Simulation summary

| Crystal | Symmetry | System | Method | Remark | Result |
|---|---|---|---|---|---|
| monoclinic Ga2AgCuW4 | No. 6 | - | HSE06 | - | DOS within ~0.2 eV of E_F 0.381 states/eV per atom |
| HfZrSnS3Se3 | Cm | - | PBE0 | doubtful | extinction coefficient at 589 nm 0.003 |
| tetragonal In2RhV5 | No. 115 | - | PBEsol+DMFT | - | maximum long-time d-shell magnetic moment in the paramagnetic phase 0.366 μB; maximum instantaneous local moment of a d shell 2.001 μB; quasiparticle mass renormalization 1.386 |
| Mg2V2O7 | P-1 | - | PBEsol | - | electron effective mass 5.80 mₑ |
| orthorhombic Ti5Co6Nb | No. 65 | - | PET-OMat-S (machine-learned potential) | - | volume per atom 13.5 A^3/atom |
| Hf4AlC3 | P63/mmc | - | LDA | - | DOS within ~0.4 eV of E_F 0.230 states/eV per atom |
| monoclinic Zn4Pb3Te7 | No. 8 | - | r²SCAN+SOC | doubtful: it includes the strain energy of another functional's geometry | formation energy per atom -0.37 eV per atom |
| Ni4In3Sn2Sb | P3m1 | - | vdW-DF-C09 | - | volume per atom 18.6 A^3/atom |
| V10NbW | C2/m | Immm order | r²SCAN | - | volume per atom 13.9 A^3/atom |
| monoclinic W2Zr2N3 | No. 12 | +0.8% uniaxial strain along [100] | BLYP | - | DOS within ~0.2 eV of E_F 0.257 states/eV per atom |
| trigonal Al2In | No. 164 | - | rSCAN | doubtful: it includes the strain energy of another functional's geometry | formation energy per atom 0.17 eV per atom |
| Mg2Hf2Pt4SbAs3 | C2 | -1.6% biaxial strain in the (001) plane | r²SCAN | - | ΔE vs. the undeformed cell 6.495 meV/atom; average in-plane stress (σ_xx + σ_yy)/2 (tensile > 0) -3.417 GPa |